{"compound": "potassium indium neptunium bromide (K₂InNpBr₈)", "space_group": "P2/m", "method": "r2SCAN+rVV10", "enthalpy of formation [eV per atom]": -1.58}
{"compound": "Ba-Ag-In compound BaAg₈In₄", "space_group": "I4/mmm", "method": "r²SCAN", "interband part of Im ε(ω) at a photon energy of 3 eV": 6.7, "interband part of Im ε(ω) at a photon energy of 5 eV": 4.5}
{"compound": "Li₂CaSiS₄", "space_group": "I-42m", "method": "r²SCAN", "Bader partial charge averaged over Li sites [e]": 0.89, "Bader partial charge averaged over Ca sites [e]": 1.58, "Bader partial charge averaged over Si sites [e]": 2.72, "Bader partial charge averaged over S sites [e]": -1.52}
{"compound": "radium manganese zirconium oxide (Ra₂MnZrO₆)", "space_group": "Fm-3m", "method": "r2SCAN+U", "volume per atom [A^3/atom]": 13.7}
{"compound": "strontium lanthanum selenide (SrLa₄Se₅)", "space_group": "C2/m", "method": "r2SCAN+rVV10", "interband part of Im ε(ω) at a photon energy of 0.5 eV": 64, "interband part of Im ε(ω) at a photon energy of 0.75 eV": 16, "interband part of Im ε(ω) at a photon energy of 1 eV": 6.0, "interband part of Im ε(ω) at a photon energy of 1.25 eV": 3.1, "interband part of Im ε(ω) at a photon energy of 1.5 eV": 2.3, "interband part of Im ε(ω) at a photon energy of 2 eV": 2.5}
{"compound": "SnGeSe₃", "space_group": "P-31m", "method": "r2SCAN+rVV10", "mean imaginary part of the interband dielectric function from 800 to 2500 nm": 2.9}
{"compound": "lithium yttrium titanium sulfide (Li₃Y₂TiS₆)", "space_group": "C2/m", "method": "r²SCAN", "number of 4d electrons per yttrium atom in filled states": 1.8, "number of 3d electrons per titanium atom in filled states": 2.6, "occupied Ti 3d band center relative to the valence band maximum [eV]": -2.53, "number of 3p electrons per sulfur atom in filled states": 4.9, "occupied S 3p band center relative to the valence band maximum [eV]": -3.28}
{"compound": "lithium uranium nitride (Li₁₂UN₆)", "space_group": "R-3", "method": "r2SCAN shifted to the HSE06 gap", "ordinary refractive index at 589 nm": 2.42, "refractive index for 589 nm light polarised parallel to the c-axis": 2.37}
{"compound": "Ta-Fe-Co compound Ta₄FeCo", "space_group": "I422", "method": "r²SCAN", "total magnetic moment per atom [Bohr magnetons per atom]": 0.00}
{"compound": "Mg-Ni-Pd-In compound Mg₃NiPd₂In₃", "space_group": "P-62m", "method": "r²SCAN", "enthalpy of formation [eV per atom]": -0.42}
{"compound": "BaSrYWO₆", "space_group": "P-1", "method": "r2SCAN+U", "E_hull [meV per atom]": 28, "density [g/cm^3]": 6.80}
{"compound": "ordered Na₁.₅Li₁.₅TiF₆", "space_group": "P-1", "method": "r2SCAN+U", "E_hull [meV per atom]": 0.0, "density [g/cm^3]": 2.89, "measured": "Na1.5Li1.5TiF6 (garnet, Ia-3d): density 2.88 g/cm³ (powder, experimental density, not X-ray)"}